Computed values

We ran PET-OMat-S+D3(BJ) (machine-learned potential) on a neutral W vacancy (next to 6 Se) in WMoSe3Te [P3m1] (36-atom cell, from the pure elements) and found that its defect formation enthalpy ΔHf is 4.15 eV.
We ran DFT-PBE on the (11-20) surface plane of rhombohedral AlGaNAs [No. 160] (7.1 Å film) and found that its average nearest-neighbor distance ⟨dNN⟩ is 2.039 angstrom, its film thickness (nucleus to nucleus) is 6.714 angstrom and its min. internuclear distance is 1.854 angstrom.
In the lab, SnS2 (P-3m1) shows an ionisation energy of 6.44 eV (single crystal, 300 K, slight surface contamination, possible band bending, XPS). We ran r2SCAN+D3(BJ) on a nanosheet of 2H-SnS2 (4 layers) and found that its ionisation energy is 6.94 eV.
When the (11-20) surface plane of rhombohedral In5PAs3Sb [No. 160] (4.3 Å film) is calculated with PET-MAD-S 1.6 (machine-learned potential), the specific surface energy is 0.47 J/m².
When the (110) surface of NbPt2Al3 [Pmc21] (11.2 Å film) is calculated with DFT-PBE, the density of states N(E) averaged over approximately EF ± 0.2 eV is 0.555 states/eV per atom.
We ran DFT-PBE on rhombohedral Zn2Hg2Se2TeS [No. 160] (remark: doubtful: the cell and its end members may not have kept one structure) and found that its energy of mixing ΔE_mix (reference states: HgZnSeTe and HgZnSeS, both in space group R3m) is 17.18 meV atom⁻¹.
When Sb substituting for Mo (SbMo) in 2H-MoSe2 [No. 194] (1 in 8) is calculated with TPSS, the net spin magnetic moment per cell is 0.988 Bohr magnetons and the maximum atom-resolved spin moment is 0.259 Bohr magnetons.
We ran MACE-MPA-0+D3(BJ) (machine-learned potential) on monoclinic Sb4SeTe5 [No. 10] and found that its E_form is -0.17 eV per atom.
We ran vdW-DF-cx on a neutral O vacancy in Ge2N2O [Cmc21] (30-atom cell, from the pure elements) (remark: doubtful: it includes the strain energy of another functional's geometry) and found that its defect formation enthalpy ΔHf is 2.95 eV.
When the (11-20) surface of CoCu [P-6m2] (4.9 Å film) is calculated with DFT-PBEsol, the vacuum work function is 4.58 eV.
We ran DFT-PBE on the (11-20) surface plane of hexagonal manganese boride (MnB2) [No. 191] (7.5 Å film) (remark: not the ground state) and found that its net magnetic moment μ is 0.66 μ_B/atom.
Measurements on Si (Fd-3m) find a shear modulus of 64.1 GPa, a Young's modulus of 169 GPa (along cantilever length), a C11 of 166 GPa (single crystal, 300 K), a C12 of 63.9 GPa (diamond, single crystal, pure) and a C44 of 79.51 GPa (single crystal, 298 K, pure, ultrasonic). We ran GFN1-xTB (tight binding) on c-Si and found that its Hill shear modulus is 47.00 GPa, its Young's modulus (Voigt–Reuss–Hill average) is 118.8 GPa, its C11 is 129.3 GPa, its C12 is 61.38 GPa and its C44 is 58.43 GPa.